Computed values

crystal  space group  case  functional  remark  magnetic moment per atom [Bohr magnetons per atom]
CrPS3Te  C2/m  -  LDA  -  0.50
FeLiO6Pb2 (010) surface  No. 15  t_film = 7.9 Å  PBEsol  not the ground state  0.34
Ag3CoNi3Ru  No. 1  -  r2SCAN  -  0.72
Mo2S8SnV  No. 44  -  r2SCAN  -  0.10
CrGa2Ir (110) surface  No. 225  t_film = 6.4 Å  r2SCAN  -  0.91
CoRh2  -  slab cut parallel to the (0001) plane, roughly 13 Å in thickness, a {111} face of the cubic parent, outermost rhodium substituted with ruthenium  MS-PBEl  -  0.59
GdCu4Ga  F-43m  -  HSE06  -  1.17
Co3Ni2Pt3 (100) surface  No. 71  t_film = 9.1 Å  LDA  -  1.00